[r2SCAN meta-GGA] CoAu2AgIn (#156), Co-site Al, 1 out of 6 (remark: doubtful): cell spin magnetic moment = 9.62 μB